PbSnSeTe (P4/mmm), +3% biaxial strain in the (001) plane; DFT (PBEsol); strain-induced change in total energy 20.38 meV per atom; average in-plane stress (tensile positive) 3.376 GPa
Ta4MoS10, 2D form, +1.6% in-plane biaxial strain; CHGNet 0.3.0 (machine-learned potential); strain-induced change in total energy 5.000 meV per atom; average in-plane stress (tensile positive) 1.513 N/m
Ga4Al2SbPAs4 (C2, No. 5), under biaxial strain of +2% in the (001) plane, other dimensions fixed; PET-MAD-S 1.6+D3(BJ) (machine-learned potential); strain-induced change in total energy 8.375 meV per atom; average in-plane stress (tensile positive) 2.806 GPa
Mn2IrCoGe2 (P-6m2), +2% biaxial strain in the (0001) plane, other dimensions held; DFT (PBEsol) (remark: doubtful); strain-induced change in total energy 14.67 meV per atom